| compound | functional | remark | BDE(0 K) [eV] |
|---|---|---|---|
| the gas-phase dissociation NbOCl2 → NbOCl + Cl | CCSD(T)//ωB97X-D3(BJ) | not checked against measurements; some of this molecule's thresholds have a large triples correction | 4.91 |
| gas-phase dissociation BMe2(OCH2CF3) → BMe(OCH2CF3) + CH3 | r2SCAN-D4//ωB97X-D3(BJ) | not checked against measurements | 4.09 |